Calculated properties

Crystal	System	Method	Remark	Result
bare molybdenum(110)	MoCl5 adsorbed on a full inhibitor layer of ethanethiol (bound by EtSH → C2H5S* + ½ H2; 5.9 per nm²), lateral cell area 1.54 nm², under 10 Pa of gas	transition-state theory on optB88-vdW//r2SCAN+rVV10	not checked against measurements; each molecule is taken to wait as the bound ion; the adsorbed precursor is ionized, so this holds only at about one per cell; with estimated vibrations	log10(equilibrium coverage) of the molecularly adsorbed species at 400 °C, as a fraction of sites and with reactions neglected 0.0
amorphous Al2O3 with 7.2 OH per nm²	MoO2Cl2 adsorbed on a full inhibitor layer of 1,3-diisopropylimidazol-2-ylidene (bound by IiPr → IiPr*; 0.9 per nm²), 1.11 nm² cell, gas at 10 Pa	transition-state theory on ωB97M-V//r2SCAN+rVV10	not checked against measurements; one patch of a glass that a learned potential made; the slab has a lower form; with estimated vibrations	log10(equilibrium coverage) of the molecularly adsorbed species at 400 °C, as a fraction of sites and with reactions neglected -0.5
a-HfO<sub>2</sub> with an OH site density of 6.7 sites/nm²	Mo(C6H6)2 adsorbed, lateral cell area 1.19 nm², under 10 Pa of gas	transition-state theory on HSE06-D3(BJ)//r2SCAN+rVV10	not checked against measurements; a structure isn't fully relaxed; one patch of a glass that a learned potential made	log10(equilibrium coverage) of the molecularly adsorbed species at 250 °C, as a fraction of sites and with reactions neglected -0.4
bare Ru(0001)	TiCl4 adsorbed on a full inhibitor layer of acetic acid (bound by AcOH → C2H3O2* + ½ H2; 7.6 per nm²), less one molecule per cell,, 1.57 nm² cell, gas at 10 Pa	transition-state theory on r2SCAN+rVV10	not checked against measurements; with estimated vibrations	log10(equilibrium coverage) of the molecularly adsorbed species at 250 °C, as a fraction of sites and with reactions neglected -6.5
bare copper(111)	NH3 adsorbed on a full inhibitor layer of acetic acid (bound by AcOH → C2H3O2* + ½ H2; 6.7 per nm²), lateral cell area 1.48 nm², under 10 Pa of gas	transition-state theory on r2SCAN+rVV10	this method missed its lab check on layers' densities and losses; includes a rearrangement of the surface	log10(equilibrium coverage) of the molecularly adsorbed species at 250 °C, as a fraction of sites and with reactions neglected -8.6
bare tungsten(110)	bis(ethylbenzene)molybdenum adsorbed on a full inhibitor layer of acetic acid (bound by AcOH → C2H3O2* + ½ H2; 7.4 per nm²), lateral cell area 1.48 nm², under 10 Pa of gas	transition-state theory on rev-vdW-DF2//r2SCAN+rVV10	not checked against measurements; with estimated vibrations	log10(equilibrium coverage) of the molecularly adsorbed species at 250 °C, as a fraction of sites and with reactions neglected -9.4
H-passivated Si(110) with a single H bonded to every outermost Si atom	(tert-butyl)phosphine adsorbed, lateral cell area 1.25 nm², under 10 Pa of gas	transition-state theory on rev-vdW-DF2//r2SCAN+rVV10	not checked against measurements	log10(equilibrium coverage) of the molecularly adsorbed species at 250 °C, as a fraction of sites and with reactions neglected -9.6
a-TiO<sub>2</sub> with an OH site density of 4.1 sites/nm²	MoO2Cl2 adsorbed on a full inhibitor layer of (dimethylamino)trimethylsilane (bound by SiMe3(NMe2) + H* → SiC3H9* + C2H7N; 3.4 per nm²), lateral cell area 1.46 nm², under 10 Pa of gas	transition-state theory on r2SCAN+rVV10	not checked against measurements; one patch of a glass that a learned potential made; with estimated vibrations	log10(equilibrium coverage) of the molecularly adsorbed species at 400 °C, as a fraction of sites and with reactions neglected -9.9
amorphous SiO2 with 4.1 OH per nm²	(cyclopentadienyl)trimethoxohafnium adsorbed, 1.45 nm² cell, gas at 10 Pa	transition-state theory on rev-vdW-DF2//r2SCAN+rVV10	not checked against measurements; one patch of a glass that a learned potential made; the slab has a lower form	log10(equilibrium coverage) of the molecularly adsorbed species at 250 °C, as a fraction of sites and with reactions neglected -5.9
a-Si<sub>3</sub>N<sub>4</sub> slab terminated by NH<sub>2</sub> (4.3 nm⁻²) and NH (4.3 nm⁻²)	HfCl4 adsorbed on a full inhibitor layer of butanoic acid (bound by nPrCOOH + NH2* → C4H7O2* + NH3; 4.3 per nm²), less one molecule per cell,, lateral cell area 1.16 nm², under 10 Pa of gas	transition-state theory on ωB97M-V//r2SCAN+rVV10	not checked against measurements; one patch of a glass that a learned potential made; the slab has a lower form; with estimated vibrations	log10(equilibrium coverage) of the molecularly adsorbed species at 250 °C, as a fraction of sites and with reactions neglected 0.0
bare Ge(100), with buckled dimers (p(2×2))	BCl3 adsorbed, 1.28 nm² cell, gas at 10 Pa	transition-state theory on r2SCAN+rVV10	the adsorbed molecule has a nearly broken bond	log10(equilibrium coverage) of the molecularly adsorbed species at 250 °C, as a fraction of sites and with reactions neglected -2.9
bare TiSi<sub>2</sub> (C54) (001)	HfCl4 adsorbed on a full inhibitor layer of pyridine (bound by pyridine → C5H4N* + H*; 3.8 per nm²), lateral cell area 1.57 nm², under 10 Pa of gas	transition-state theory on rev-vdW-DF2//r2SCAN+rVV10	not checked against measurements; the slab has a lower form; with estimated vibrations	log10(equilibrium coverage) of the molecularly adsorbed species at 250 °C, as a fraction of sites and with reactions neglected -9.5
Mo native oxide, modeled as a-MoO<sub>3</sub> with 4.1 OH/nm²	MoCl5 adsorbed on a full inhibitor layer of ethanol (bound by EtOH + OH* → C2H5O* + H2O; 3.4 per nm²), less one molecule per cell,, lateral cell area 1.46 nm², under 10 Pa of gas	transition-state theory on optB88-vdW//r2SCAN+rVV10	not checked against measurements; one patch of a glass that a learned potential made; with estimated vibrations	log10(equilibrium coverage) of the molecularly adsorbed species at 400 °C, as a fraction of sites and with reactions neglected -3.2
clean TiN(100)	bis(ethylcyclopentadienyl)ruthenium adsorbed on a full inhibitor layer of butylamine (bound by BuNH2 → C4H10N* + ½ H2; 5.6 per nm²), less one molecule per cell,, lateral cell area 1.78 nm², under 10 Pa of gas	transition-state theory on rev-vdW-DF2//r2SCAN+rVV10	not checked against measurements; with estimated vibrations	log10(equilibrium coverage) of the molecularly adsorbed species at 250 °C, as a fraction of sites and with reactions neglected -7.7
hydroxylated monoclinic ZrO2(-111), with 4.5 bridging OH per nm²	bis(ethylcyclopentadienyl)ruthenium adsorbed on a full inhibitor layer of butylphosphonic acid (bound by BuPO3H2 + OH* → PC4H10O3* + H2O; 4.5 per nm²), less one molecule per cell,, 1.33 nm² cell, gas at 10 Pa	transition-state theory on r2SCAN+rVV10	not checked against measurements; the reference layer relaxed to a lower form; with estimated vibrations	log10(equilibrium coverage) of the molecularly adsorbed species at 250 °C, as a fraction of sites and with reactions neglected -5.9
a-Ta<sub>2</sub>O<sub>5</sub> with an OH site density of 4.7 sites/nm²	(cyclopentadienyl)tris(dimethylamido)hafnium adsorbed, lateral cell area 1.27 nm², under 10 Pa of gas	transition-state theory on r2SCAN+rVV10	not checked against measurements; one patch of a glass that a learned potential made; the slab has a lower form	log10(equilibrium coverage) of the molecularly adsorbed species at 250 °C, as a fraction of sites and with reactions neglected -0.2